First-principles data

Q: What does HISS give for a gold substitutional on hafnium (Au_Hf) in monoclinic HfO₂ (total spin moment of 0 μB in the +1 charge state and 1 μB in the 0 charge state, with a metastable structure in the 0 charge state) (remark: one charge is never the lowest (negative U))?
A: The mass-weighted displacement ΔQ between the charge states (+1/0) is 2.27 amu^½ Å and the largest displacement of an atom between the charge states (+1/0) is 0.26 Å.

Q: What does HISS give for a hydrogen interstitial defect (Hᵢ) in zinc blende SiGe (ordered alloy, total magnetic moment 0 μB for q = +1 and 1 μB for q = 0, metastable configuration for q = 0) (remark: one charge is never the lowest (negative U))?
A: The mass-weighted displacement ΔQ between the charge states (+1/0) is 1.44 amu^½ Å and the largest displacement of an atom between the charge states (+1/0) is 0.14 Å.

Task: estimate the HISS result for S on O's site next to a vacancy of O in α-quartz SiO2 (space group P3221) (net spin 1 μB at charge +1 and 0 μB at charge 0, in a metastable form at charge 0) (remark: one charge is never the lowest (negative U)).
Answer: mass-weighted displacement ΔQ between the charge states (+1/0) 2.69 amu^½ Å and largest displacement of an atom between the charge states (+1/0) 0.38 Å

Q: What does hybrid DFT (HSE06) give for a calcium substitutional on gallium complexed with a nitrogen vacancy (Ca_Ga–V_N) in wurtzite GaN (N↑ − N↓ equivalent to 1 μB at q = +1 and 0 μB at q = 0)?
A: The mass-weighted displacement ΔQ between the charge states (+1/0) is 3.86 amu^½ Å and the largest displacement of an atom between the charge states (+1/0) is 0.29 Å.

Q: What does hybrid DFT (HSE06) give for missing N atom near the interface of amorphous Al₂O₃ with amorphous Si₃N₄ (layer: amorphous Si₃N₄, distance from interface 2: 0.2 Å, bonded atoms: 2 Al + 2 Si) (remark: one site in one model; a metastable level; the defect moves or rebonds away from this site; includes a wider rearrangement of the stack; this method missed its lab check; includes rebonding)?
A: The mass-weighted displacement ΔQ between the charge states (+2/+1) is 15.9 amu^½ Å.

Task: estimate the hybrid DFT (HSE06) result for a platinum substitutional complexed with a tin substitutional (Pt_Si–Sn_Si) in diamond cubic Si (N↑ − N↓ equivalent to 1 μB at q = +1 and 0 μB at q = 0) (remark: the spin is unsure).
Answer: mass-weighted displacement ΔQ between the charge states (+1/0) 2.39 amu^½ Å and largest displacement of an atom between the charge states (+1/0) 0.11 Å

Task: estimate the HISS result for a palladium substitutional on aluminum (Pd_Al) in alpha-Al₂O₃ (N↑ − N↓ equivalent to 0 μB at q = +1 and 1 μB at q = 0).
Answer: mass-weighted displacement ΔQ between the charge states (+1/0) 1.41 amu^½ Å and largest displacement of an atom between the charge states (+1/0) 0.16 Å

Task: estimate the DFT (r2SCAN) result for Ca on Si's site in 4H-SiC (space group P63mc) (on the quasi-cubic site of Si, net spin 1 μB at charge -1 and 0 μB at charge -2).
Answer: mass-weighted displacement ΔQ between the charge states (-1/-2) 1.07 amu^½ Å and largest displacement of an atom between the charge states (-1/-2) 0.10 Å

Task: estimate the hybrid DFT (HSE06) result for Zn_Hf near the a-HfO₂/a-In₃GaZn₂O₈ interface (a-HfO₂ side, 5.8 Å from interface 2, site with 6 O nearest neighbors) (remark: one site in one model; a metastable level; this method missed its lab check; includes rebonding).
Answer: mass-weighted displacement ΔQ between the charge states (0/-1) 10.1 amu^½ Å

Q: What does hybrid DFT (HSE06) give for N on Si's site in beta-Si3N4 (space group P63/m) (net spin 1 μB at charge +2 and 0 μB at charge +1)?
A: The mass-weighted displacement ΔQ between the charge states (+2/+1) is 4.31 amu^½ Å and the largest displacement of an atom between the charge states (+2/+1) is 0.73 Å.

Q: What does hybrid DFT (HSE06) give for interstitial-type H defect near the boundary of non-crystalline SiO₂ on non-crystalline InGaZnO₄ (0.6 Å inside a-SiO₂ from interface 2, coordinated by 1 O (q = +1) or 1 Si (q = -1)) (remark: one site in one model; one charge is only metastable; its depth differs with its charge; this method missed its lab check; includes rebonding)?
A: The mass-weighted displacement ΔQ between the charge states (+1/-1) is 19.1 amu^½ Å.

Task: estimate the hybrid DFT (HSE06) result for an aluminum substitutional on zinc complexed with an oxygen vacancy (Al_Zn–V_O) in monoclinic InGaZnO₄ (space group P2/m) (ordered-cation cell, O site, neighbours 3 In + 1 Zn, d_avg = 2.12 Å, M = 1 μB (q = +2), M = 0 μB (q = +1), metastable at q = +1) (remark: one charge is never the lowest (negative U); the pair isn't bound at some charges).
Answer: mass-weighted displacement ΔQ between the charge states (+2/+1) 3.60 amu^½ Å and largest displacement of an atom between the charge states (+2/+1) 0.19 Å

Q: What does DFT (r2SCAN) give for a vacancy of Ga in β-Ga2O3 (space group C2/m) (on the Ga site with 4 O neighbours at a mean 1.84 Å, net spin 2 μB at charge -1 and 1 μB at charge -2, in a metastable form at charge -2) (remark: one charge is never the lowest (negative U))?
A: The mass-weighted displacement ΔQ between the charge states (-1/-2) is 2.37 amu^½ Å and the largest displacement of an atom between the charge states (-1/-2) is 0.18 Å.

Q: What does HISS give for a phosphorus substitutional on gallium (P_Ga) in zinc blende GaAs (total spin moment of 1 μB in the +1 charge state and 0 μB in the 0 charge state, with a metastable structure in the 0 charge state) (remark: the same atoms are lower as another defect)?
A: The mass-weighted displacement ΔQ between the charge states (+1/0) is 1.92 amu^½ Å and the largest displacement of an atom between the charge states (+1/0) is 0.09 Å.

Task: estimate the hybrid DFT (HSE06) result for an O vacancy near the SiO₂/GaN interface, polar faces of GaN (GaN(0001̄)/a-SiO₂, N face, interface 2, 4.8 Å into a-SiO₂, site coordinated by 2 Si) (remark: one site in one model; a nearby site is lower; a lower state of another sort isn't counted; this method missed its lab check; includes rebonding).
Answer: mass-weighted displacement ΔQ between the charge states (+2/0) 13.2 amu^½ Å

Task: estimate the hybrid DFT (HSE06) result for Rh on Zr's site in monoclinic ZrO2 (space group P21/c) (net spin 1 μB at charge -2 and 0 μB at charge -3) (remark: one charge is never the lowest (negative U)).
Answer: mass-weighted displacement ΔQ between the charge states (-2/-3) 2.39 amu^½ Å and largest displacement of an atom between the charge states (-2/-3) 0.19 Å

Task: estimate the hybrid DFT (HSE06) result for an unsaturated bond on a Si atom bonded to three O atoms, close to the interface of SiO₂ on Si₀.₇₅Ge₀.₂₅(001) strained to match Si (at a depth of 3.6 Å in amorphous SiO₂ from interface 2) (remark: one site in one model; one charge is only metastable; this method missed its lab check).
Answer: mass-weighted displacement ΔQ between the charge states (+1/0) 3.4 amu^½ Å

Q: What does hybrid DFT (HSE06) give for an O vacancy near the interface of HfO2/SiO2 on Si(001) (4.5 Å into the amorphous HfO2 from interface 2, the first interface of SiO2 with HfO2, at a site bonded to 3 Hf) (remark: one site in one model; one charge is only metastable; the glass itself may hold the carrier; a nearby site is lower; a lower state of another sort isn't counted; not converged with the cell's size; a lower structure may be missing; this method missed its lab check; includes rebonding)?
A: The mass-weighted displacement ΔQ between the charge states (+2/+1) is 8.5 amu^½ Å.

Task: estimate the hybrid DFT (HSE06) result for missing O atom near the interface of amorphous Al₂O₃ with amorphous SiO₂ (layer: amorphous SiO₂, distance from interface 1: 0.5 Å, bonded atoms: 1 Al + 1 Si) (remark: one site in one model; this method missed its lab check; includes rebonding).
Answer: mass-weighted displacement ΔQ between the charge states (+2/0) 10.4 amu^½ Å